[r²SCAN] W2N3 (space group P63/mmc): calculated bandgap = 0.0 eV